vdW-DF-C09 gives ordered Cd0.2Zn0.8O (space group I4/mmm, #139) (remark: doubtful: it includes the strain energy of another functional's geometry) a formation energy of -1.61 eV per atom.